{"compound": "AlB2-type YB2", "system": "(0001) in-plane biaxial strain of +2.4%, no out-of-plane cell relaxation", "method": "DFT (PBEsol)", "lowest zone-centre optic mode frequency (negative when imaginary) [cm^-1]": 339.2}
{"compound": "ordered Sn0.5Ge0.5Se2", "space_group": "#164", "method": "PBE+D3", "volume [A^3/atom]": 24.6}
{"compound": "TaNb3C4", "space_group": "Pmmm", "method": "r2SCAN meta-GGA", "a-axis length [Å]": 3.167, "lattice constant b [Å]": 4.478, "c-axis length [Å]": 6.334, "density [g/cm3]": 9.386, "average nearest-neighbor distance [Å]": 2.228, "shortest Nb–neighbor distance in the first coordination shell [Å]": 2.225}
{"compound": "K2TaNbS6", "space_group": "#225", "method": "DFT (PBE)", "volume [A^3/atom]": 23.1}
{"compound": "rock-salt BaSe", "space_group": "Fm-3m", "method": "PBE0", "calculated band gap Eg [eV]": 3.51, "measured": "band gap = 3.42 eV (NaCl type, single crystal, 2 K, indirect, X conduction band to Γ valence band)"}
{"compound": "Ga6N5As", "space_group": "P3m1", "method": "MACE-MPA-0 (machine-learned potential)", "volume [A^3/atom]": 13.1}
{"compound": "SnGeSSe", "system": "freestanding sheet", "method": "DFT (PBEsol)", "remark": "doubtful", "ionization potential (IP) [eV]": 4.73}
{"compound": "Mn2CoAuP2", "space_group": "#31", "method": "revPBE", "net magnetization [Bohr magnetons per atom]": 1.23}
{"compound": "Cr4Hf2Si5", "space_group": "#72", "method": "DFT (PBE)", "net magnetization [Bohr magnetons per atom]": 0.00}
{"compound": "half-Heusler TiCoSb", "method": "DFT (PBEsol)", "shear modulus (VRH average) [GPa]": 82.16, "Young's modulus (Voigt–Reuss–Hill average) [GPa]": 210.2, "C11 [GPa]": 288.6, "C12 [GPa]": 93.40, "C44 [GPa]": 73.22, "measured": "Young's modulus = 196 GPa (half-Heusler, polycrystal, PEM)"}
{"compound": "SrTaP2Cl", "space_group": "#46", "system": "(001) in-plane biaxial strain of +3.6%, no out-of-plane cell relaxation", "method": "DFT (PBEsol)", "energy relative to the unstrained structure [meV/atom]": 32.21, "average of the two in-plane principal stresses (tension taken as positive) [GPa]": 5.864}
{"compound": "SnBi2Te4", "system": "sheet", "method": "vdW-DF-C09", "electron affinity [eV]": 4.29}